First-principles data

| crystal | case | functional | remark | result |
|---|---|---|---|---|
| amorphous In-Ga-Zn-O (In:Ga:Zn = 1:1:2) | O atom (bonded to 1 Ga and 2 Zn; to 1 Ga and 3 Zn without the defect; 2.98 Å from the defect) at interstitial H (charge +1; as a hydroxyl; nearest metals Zn at 2.4 Å, Zn at 2.6 Å, Zn at 2.8 Å, Ga at 2.9 Å and In at 3.0 Å) | r²SCAN | such values missed their lab check; a learned potential made the glass; includes a lasting rearrangement of the glass | C_Q(¹⁷O) 5.44 MHz; asymmetry parameter of the nuclear quadrupole interaction 0.39 |
| amorphous In-Ga-Zn-O (In:Ga:Zn = 2:1:2) | O atom (bonded to 2 In and 1 Ga at 1.84 to 2.17 Å), pristine structure from quench run 5 | HSE06 on r2SCAN geometries | such values missed their lab check; a learned potential made the glass | C_Q(¹⁷O) 5.85 MHz |
| amorphous In-Ga-Zn oxide (In:Ga:Zn = 1:4:1) | O atom (bonded to 2 In, 1 Ga and 1 Zn; 2.81 Å from the defect) at an O vacancy holding one H (charge +1; as H on metal; the missing O was bonded to 2 Ga and 1 Zn; nearest metals Ga at 1.9 Å, Ga at 1.9 Å, Zn at 2.3 Å, Zn at 3.6 Å and Zn at 3.7 Å) | LAK on r2SCAN geometries | such values missed their lab check; a learned potential made the glass | C_Q(¹⁷O) 2.48 MHz |
| amorphous indium zinc oxide with an atomic In:Zn ratio of 1:2 | O atom (bonded to 3 In and 1 Zn; 2.95 Å from the defect) at an O vacancy holding one H (charge -1; as H on metal; the missing O was bonded to 5 Zn; nearest metals Zn at 1.8 Å, Zn at 1.9 Å, Zn at 2.1 Å, Zn at 2.2 Å and Zn at 2.3 Å) | r²SCAN | such values missed their lab check; a learned potential made the glass; it may ionize in a larger cell; metals trap two of the electrons, and in HSE06 such forms are almost never as stable as charge +1 | C_Q(¹⁷O) 2.62 MHz; asymmetry parameter of the nuclear quadrupole interaction 0.28 |
| amorphous In-Ga-Zn-O (In:Ga:Zn = 1:2:1) | O atom (bonded to 2 In and 1 Ga; 3.83 Å from the defect) at interstitial H (charge +1; as a hydroxyl; nearest metals Ga at 2.3 Å, Ga at 2.4 Å, In at 2.8 Å, Ga at 2.9 Å and In at 3.0 Å) | HSE06 on r2SCAN geometries | such values missed their lab check; a learned potential made the glass; includes a lasting rearrangement of the glass | C_Q(¹⁷O) 5.46 MHz |
| amorphous In-Ga-Zn-O (In:Ga:Zn = 3:2:1) | O atom (bonded to 2 In and 2 Ga; 2.51 Å from the defect) at an O vacancy holding one H (charge -1; as H on metal; the missing O was bonded to 2 In and 2 Ga; nearest metals Ga at 1.7 Å, Ga at 1.9 Å, In at 2.9 Å, In at 3.4 Å and In at 3.4 Å) | LAK on r2SCAN geometries | such values missed their lab check; a learned potential made the glass; it may ionize in a larger cell; metals trap two of the electrons, and in HSE06 such forms are almost never as stable as charge +1; includes a lasting rearrangement of the glass | C_Q(¹⁷O) 3.11 MHz |
| amorphous In-Ga-Zn oxide (In:Ga:Zn = 4:1:1) | O atom (bonded to 3 In and 1 Zn; 3.73 Å from the defect) at interstitial H (charge -1; as a hydroxyl; nearest metals Ga at 2.5 Å, Ga at 2.5 Å, In at 2.6 Å, In at 2.7 Å and In at 2.8 Å) | r²SCAN | such values missed their lab check; a learned potential made the glass; the structure isn't a minimum in HSE06; metals trap two of the electrons, and in HSE06 such forms are almost never as stable as charge +1 | C_Q(¹⁷O) 1.70 MHz; asymmetry parameter of the nuclear quadrupole interaction 0.51 |
| amorphous gallium zinc oxide with an atomic Ga:Zn ratio of 1:5 | O atom (bonded to 1 Ga and 3 Zn; 3.97 Å from the defect) at an O vacancy with one H 2.3 Å away (charge -1; as H on metal; the missing O was bonded to 1 Ga and 3 Zn; the metals nearest to the vacant site are Zn at 1.3 Å, Ga at 1.5 Å, Zn at 2.0 Å, Zn at 2.4 Å and Zn at 3.5 Å) | LAK on r2SCAN geometries | such values missed their lab check; a learned potential made the glass; metals trap two of the electrons, and in HSE06 such forms are almost never as stable as charge +1 | C_Q(¹⁷O) 4.56 MHz |
| amorphous InGaZnO4 (cooled at 270 K/ps) | O atom (bonded to 1 In, 1 Ga and 2 Zn; 2.60 Å from the defect) at an O vacancy holding one H (charge -1; as H on metal; the missing O was bonded to 1 In, 1 Ga and 2 Zn; nearest metals Ga at 1.7 Å, Zn at 1.9 Å, In at 2.1 Å, Zn at 2.2 Å and Zn at 3.4 Å) | r²SCAN | such values missed their lab check; a learned potential made the glass; metals trap two of the electrons, and in HSE06 such forms are almost never as stable as charge +1 | C_Q(¹⁷O) 2.32 MHz; asymmetry parameter of the nuclear quadrupole interaction 0.89 |
| amorphous In-Ga-Zn-O (In:Ga:Zn = 1:3:6) | O atom (neighbours Ga at 1.95 Å (which has 5 O), In at 2.10 Å (5 O), Zn at 2.13 Å (4 O), Zn at 2.13 Å (4 O); 3.1 Å from the defect) at an O vacancy holding one H (charge +1; as H on metal; the missing O was bonded to 3 In and 1 Zn; nearest metals In at 2.2 Å, In at 2.5 Å, Zn at 2.5 Å, In at 2.5 Å and In at 3.0 Å) | LAK on r2SCAN geometries | such values missed their lab check; a learned potential made the glass | C_Q(¹⁷O) -1.94 MHz; asymmetry parameter of the nuclear quadrupole interaction 0.24 |
| amorphous In-Ga oxide (In:Ga = 1:2) | O atom (bonded to 2 In and 1 Ga; 2.06 Å from the defect) at interstitial H (charge -1; as a hydroxyl; nearest metals Ga at 2.5 Å, Ga at 2.6 Å, In at 2.9 Å, In at 3.1 Å and Ga at 3.3 Å) | HSE06 on r2SCAN geometries | such values missed their lab check; a learned potential made the glass; it may ionize in a larger cell; metals trap two of the electrons, and in HSE06 such forms are almost never as stable as charge +1 | C_Q(¹⁷O) 3.91 MHz |
| amorphous indium gallium oxide with an atomic In:Ga ratio of 2:1 | O atom (bonded to 3 In at 2.05 to 2.18 Å), pristine structure from quench run 6 | HSE06 on r2SCAN geometries | such values missed their lab check; a learned potential made the glass | C_Q(¹⁷O) 5.54 MHz |
| amorphous indium zinc oxide with an atomic In:Zn ratio of 5:1 | O atom (bonded to 3 In; 3.01 Å from the defect) at interstitial H (charge +1; as a hydroxyl; nearest metals In at 2.6 Å, In at 2.8 Å, In at 2.9 Å, In at 2.9 Å and In at 3.1 Å) | HSE06 on r2SCAN geometries | such values missed their lab check; a learned potential made the glass | C_Q(¹⁷O) 5.90 MHz |
| amorphous In-Ga-Zn-O (In:Ga:Zn = 5:1:3) | O atom (bonded to 3 In and 1 Ga; 3.04 Å from the defect) at an O vacancy holding two H (charge +2; as one H on metal and a hydroxyl; the missing O was bonded to 2 In and 2 Zn; nearest metals In at 1.9 Å, Zn at 2.1 Å, Zn at 2.2 Å, In at 2.6 Å and Zn at 3.7 Å) | HSE06 on r2SCAN geometries | such values missed their lab check; a learned potential made the glass | C_Q(¹⁷O) -1.61 MHz |
| amorphous indium zinc oxide with an atomic In:Zn ratio of 2:1 | O atom (bonded to 3 In; 1.93 Å from the defect) at interstitial H (charge -1; as a hydroxyl; nearest metals Zn at 2.4 Å, Zn at 2.5 Å, In at 2.7 Å, In at 2.8 Å and In at 3.0 Å) | HSE06 on r2SCAN geometries | such values missed their lab check; a learned potential made the glass; metals trap two of the electrons, and in HSE06 such forms are almost never as stable as charge +1; includes a lasting rearrangement of the glass | C_Q(¹⁷O) 3.60 MHz |
| amorphous In-Ga-Zn-O (In:Ga:Zn = 2:3:1) | O atom (bonded to 1 In and 2 Ga at 1.86 to 2.20 Å), pristine structure from quench run 6 | r²SCAN | such values missed their lab check; a learned potential made the glass | C_Q(¹⁷O) 5.84 MHz; asymmetry parameter of the nuclear quadrupole interaction 0.36 |
| amorphous indium gallium oxide with an atomic In:Ga ratio of 1:5 | O atom (bonded to 3 Ga; 3.19 Å from the defect) at an O vacancy holding two H (charge +2; as one H on metal and a hydroxyl; the missing O was bonded to 3 Ga; nearest metals Ga at 1.8 Å, Ga at 2.1 Å, Ga at 2.1 Å, Ga at 3.1 Å and Ga at 3.6 Å) | r²SCAN | such values missed their lab check; a learned potential made the glass | C_Q(¹⁷O) 5.72 MHz; asymmetry parameter of the nuclear quadrupole interaction 0.07 |
| amorphous In-Ga-Zn-O (In:Ga:Zn = 2:1:1) | O atom (bonded to 2 In, 1 Ga and 1 Zn; 2.79 Å from the defect) at interstitial H (charge -1; as H on metal; nearest metals Ga at 1.6 Å, In at 2.6 Å, Ga at 2.7 Å, Zn at 2.7 Å and Ga at 2.8 Å) | LAK on r2SCAN geometries | such values missed their lab check; a learned potential made the glass; usually not the lowest form at this charge | C_Q(¹⁷O) -1.98 MHz |
| amorphous indium gallium oxide with an atomic In:Ga ratio of 3:1 | O atom (bonded to 3 In and 1 Ga; to 2 In and 1 Ga without the defect; 3.50 Å from the defect) at an O vacancy holding two H (charge 0; as two H on metals; the missing O was bonded to 3 In and 1 Ga; nearest metals In at 2.1 Å, Ga at 2.2 Å, In at 2.3 Å, In at 2.4 Å and In at 3.3 Å) | HSE06 on r2SCAN geometries | such values missed their lab check; a learned potential made the glass | C_Q(¹⁷O) -3.77 MHz |
| amorphous gallium zinc oxide with an atomic Ga:Zn ratio of 5:1 | O atom (bonded to 3 Ga; 2.66 Å from the defect) at an O vacancy holding one H (charge +1; as H on metal; the missing O was bonded to 2 Ga and 1 Zn; nearest metals Ga at 1.8 Å, Ga at 2.2 Å, Zn at 2.4 Å, Ga at 2.9 Å and Ga at 3.1 Å) | LAK on r2SCAN geometries | such values missed their lab check; a learned potential made the glass | C_Q(¹⁷O) 5.04 MHz |
| In2O3 with an amorphous structure | O atom (bonded to 4 In at 2.16 to 2.24 Å), pristine structure from quench run 7 | HSE06 on r2SCAN geometries | such values missed their lab check; a learned potential made the glass | C_Q(¹⁷O) 3.16 MHz |
| amorphous In-Ga-Zn-O (In:Ga:Zn = 3:1:1) | O atom (bonded to 3 In, 1 Ga and 1 Zn; to 1 In, 1 Ga and 1 Zn without the defect; 3.82 Å from the defect) at an O vacancy (charge +2; the missing O was bonded to 1 In, 1 Ga and 1 Zn; nearest metals In at 2.1 Å, Ga at 2.1 Å, Zn at 2.4 Å, In at 3.2 Å and Ga at 3.3 Å) | r²SCAN | such values missed their lab check; a learned potential made the glass; the sign means little, as η is near 1 | C_Q(¹⁷O) -2.66 MHz; asymmetry parameter of the nuclear quadrupole interaction 0.94 |
| amorphous In-Ga oxide (In:Ga = 1:1) | O atom (bonded to 4 In at 2.07 to 2.21 Å), defect-free, quenched sample 7 | r²SCAN | such values missed their lab check; a learned potential made the glass | C_Q(¹⁷O) 1.79 MHz; asymmetry parameter of the nuclear quadrupole interaction 0.22 |
| amorphous Ga-Zn oxide (Ga:Zn = 1:1) | O atom (bonded to 1 Ga and 2 Zn at 1.81 to 1.97 Å), defect-free, quenched sample 3 | r²SCAN | such values missed their lab check; a learned potential made the glass; the sign means little, as η is near 1 | C_Q(¹⁷O) 5.27 MHz; asymmetry parameter of the nuclear quadrupole interaction 0.99 |